{"formula": "LiBaAs", "sg": "P6₃/mmc", "xc": "HSE06@PBE", "calculated minimum direct band gap [eV]": 1.516}
{"formula": "antifluorite Na2S", "sg": "Fm-3m", "case": "-2% biaxial strain in the (001) plane", "xc": "GW (G₀W₀@PBEsol)", "calculated minimum direct band gap [eV]": 4.309}